DFT results

nickel monogermanide (NiGe) (space group Pnma), MnP-type structure, axes b < a < c, in tension along [010], other stresses relaxed
functional: r²SCAN
shortest interatomic distance d(Ni–Ni) at the highest stress for pairs that were neighbours before straining: 2.59 Å
longest Ni–Ni bond length at peak stress (bonds as defined in the unstrained crystal): 2.98 Å
d_min(Ni–Ge) at peak stress (neighbor pairs of the unstrained lattice): 2.35 Å
length of the longest original Ni–Ge bond at the stress maximum: 2.50 Å

Ni (space group Fm-3m), in shear on (111) along [1-10], other stresses relaxed
functional: GGA-PBEsol
shortest interatomic distance d(Ni–Ni) at the highest stress for pairs that were neighbours before straining: 2.38 Å
longest Ni–Ni bond length at peak stress (bonds as defined in the unstrained crystal): 2.63 Å